Calculated properties

RPBE ΔSCF on r2SCAN+rVV10 geometries predicts that a C atom (in C6H15O3Si; bonded to 2 H, O and C; C-O 1.43 Å, C-C 1.51 Å) of reacted Si(OEt)4 (split into C6H15O3Si (on W) and C2H5O (on W)) on adsorbate-free W (110) facet (adsorbate coverage of 0.88 per nm²) (remark: not checked against measurements; other products may be lower; the hole is probably overscreened in this small cell) has a core-level C 1s binding-energy shift (relative to C bonded to 2 H, O and C in gaseous Si(OEt)4, after adding the adsorbate-free surface's work function) of -0.71 eV.
r2SCAN meta-GGA gives gallium-doped Hf0.5Zr0.5O2 in the polar Pca2_1 phase, Ga on 6.25% of cation sites with compensating V_O on 1.56% of O sites (no applied stress, one quasirandom Hf15Zr15Ga2O63 supercell, single-domain homogeneous reversal, Pbcm-mediated, O crossing from one side of the cation planes to the other) (remark: the same calculation in r2SCAN+rVV10 missed its lab check; real films switch at far lower fields) an ideal coercive field from the steepest point of the switching energy profile, forward of 17.1 MV/cm and an Ec (intrinsic, max. path slope, backward) of 15.3 MV/cm.